{"compound": "clean Ru(0001)", "system": "reaction Al(iBu)3 → AlC4H9* + C4H9* + C4H9* (in which further bonds part too; Al(iBu)3 = triisobutylaluminium), 1.57 nm² supercell", "method": "RPBE//r2SCAN+rVV10", "remark": "not checked against measurements; other bonds change too", "energy change from isolated reactants to adsorbed products, surface annealed [eV]": -0.70}
{"compound": "the reaction CHC(C)CH* → CHCC* + CH* on Mo(111)", "method": "optB88-vdW//rev-vdW-DF2", "remark": "not checked against measurements", "surface reaction energy ΔE, each adsorbate in its own cell [eV]": -0.20}